In3Al3As2Sb4 in P3m1; PBEsol; V/N: 29.7 Å3/atom
HfTiIn in P4/nmm; optB88-vdW; V/N: 21.4 Å3/atom
NbPtGa in F-43m; LDA; electron effective mass: 0.10 m_0
AgBSe2 in Cc, at 4 GPa; PBEsol (remark: doubtful); one-third of the trace of the high-frequency dielectric tensor: 11.38; n_∞ (orientational average): 3.373